Calculated properties

Crystal & Space group & Theory & Mean atomic volume [Å³/atom] \\
\hline
PdGaAl & F-43m & r²SCAN & 17 \\